DFT results

a-In-Zn-O (cation ratio In:Zn = 1:5), Zn atom (bonded to 4 O at 1.97 to 2.06 Å), defect-free, quenched sample 5; r2SCAN with semicore states (remark: such values missed their lab check; a learned potential made the glass); ⁶⁷Zn quadrupole coupling constant (C_Q): -9.0 MHz
amorphous Ga-Zn oxide (Ga:Zn = 1:5), Zn atom (bonded to 4 O; 3.49 Å from the defect) at interstitial H (charge +1; as a hydroxyl; nearest metals Zn at 2.4 Å, Zn at 2.6 Å, Zn at 3.1 Å, Ga at 3.1 Å and Zn at 3.1 Å); r²SCAN (remark: such values missed their lab check; a learned potential made the glass); ⁶⁷Zn quadrupole coupling constant (C_Q): 39.8 MHz; asymmetry parameter η of the electric field gradient tensor: 0.30
amorphous In-Zn oxide (In:Zn = 1:2), Zn atom (bonded to 4 O; 2.88 Å from the defect) at an O vacancy holding two H (charge +2; as one H on metal and a hydroxyl; the missing O was bonded to 1 In and 3 Zn; nearest metals Zn at 1.9 Å, Zn at 2.0 Å, In at 2.2 Å, Zn at 2.2 Å and Zn at 2.8 Å); HSE06 on r2SCAN geometries (remark: such values missed their lab check; a learned potential made the glass); ⁶⁷Zn quadrupole coupling constant (C_Q): 35.7 MHz
amorphous oxide with a metal composition of In:Ga:Zn = 1:3:6, Zn atom (bonded to 4 O; 3.54 Å from the defect) at an O vacancy (charge +2; the missing O was bonded to 1 In and 3 Zn; nearest metals Zn at 2.2 Å, Zn at 2.2 Å, Zn at 2.3 Å, In at 2.4 Å and Zn at 3.0 Å); LAK on r2SCAN geometries (remark: such values missed their lab check; a learned potential made the glass; includes a lasting rearrangement of the glass); ⁶⁷Zn quadrupole coupling constant (C_Q): 13.7 MHz
a-In-Zn-O (cation ratio In:Zn = 1:3), Zn atom (bonded to 4 O; 2.93 Å from the defect) at an O vacancy holding one H (charge -1; as H on metal; the missing O was bonded to 3 In and 1 Zn; nearest metals In at 1.6 Å, In at 2.0 Å, Zn at 2.3 Å, In at 2.7 Å and In at 3.6 Å); r²SCAN (remark: such values missed their lab check; a learned potential made the glass; it may ionize in a larger cell; metals trap two of the electrons, and in HSE06 such forms are almost never as stable as charge +1); ⁶⁷Zn quadrupole coupling constant (C_Q): -22.7 MHz; asymmetry parameter η of the electric field gradient tensor: 0.85
amorphous oxide with a metal composition of In:Ga:Zn = 2:1:3, Zn atom (bonded to 4 O; 3.73 Å from the defect) (the higher in coupling of 2 such) at interstitial H (charge -1; as H on metal; nearest metals Ga at 1.6 Å, In at 1.9 Å, Zn at 2.7 Å, Zn at 3.0 Å and Ga at 3.2 Å); LAK on r2SCAN geometries (remark: such values missed their lab check; a learned potential made the glass; usually not the lowest form at this charge); ⁶⁷Zn quadrupole coupling constant (C_Q): 24.0 MHz
amorphous Ga-Zn oxide (Ga:Zn = 2:1), Zn atom (bonded to 4 O; 2.70 Å from the defect) at an O vacancy holding two H (charge +2; as one H on metal and a hydroxyl; the missing O was bonded to 2 Ga and 1 Zn; nearest metals Zn at 1.7 Å, Ga at 1.8 Å, Ga at 3.1 Å, Ga at 3.3 Å and Ga at 3.3 Å); r²SCAN (remark: such values missed their lab check; a learned potential made the glass; includes a lasting rearrangement of the glass; the sign means little, as η is near 1); ⁶⁷Zn quadrupole coupling constant (C_Q): 27.4 MHz; asymmetry parameter η of the electric field gradient tensor: 0.96
a-Ga-Zn-O (cation ratio Ga:Zn = 1:1), Zn atom (bonded to 4 O; 2.50 Å from the defect) at interstitial H (charge +1; as a hydroxyl; nearest metals Ga at 2.4 Å, Zn at 2.5 Å, Ga at 2.6 Å, Zn at 3.1 Å and Zn at 3.1 Å); r²SCAN (remark: such values missed their lab check; a learned potential made the glass; includes a lasting rearrangement of the glass); ⁶⁷Zn quadrupole coupling constant (C_Q): 18.5 MHz; asymmetry parameter η of the electric field gradient tensor: 0.25
a-Ga-Zn-O (cation ratio Ga:Zn = 1:2), Zn atom (bonded to 4 O; 2.49 Å from the defect) at interstitial H (charge +1; as a hydroxyl; nearest metals Zn at 2.4 Å, Ga at 2.4 Å, Zn at 2.5 Å, Zn at 2.7 Å and Ga at 2.9 Å); r²SCAN (remark: such values missed their lab check; a learned potential made the glass); ⁶⁷Zn quadrupole coupling constant (C_Q): -43.9 MHz; asymmetry parameter η of the electric field gradient tensor: 0.15
a-In-Zn-O (cation ratio In:Zn = 1:1), Zn atom (with a share of the trapped electrons; neighbours O at 1.91, 2.00 and 2.09 Å; nearest metal In at 2.51 Å; 3.61 Å from the defect) at interstitial H (charge -1; as a hydroxyl; nearest metals Zn at 2.5 Å, In at 2.6 Å, In at 2.8 Å, Zn at 2.8 Å and In at 3.5 Å); HSE06 on r2SCAN geometries (remark: such values missed their lab check; a learned potential made the glass; it may ionize in a larger cell; metals trap two of the electrons, and in HSE06 such forms are almost never as stable as charge +1; includes a lasting rearrangement of the glass); ⁶⁷Zn quadrupole coupling constant (C_Q): -22.8 MHz; asymmetry parameter η of the electric field gradient tensor: 0.48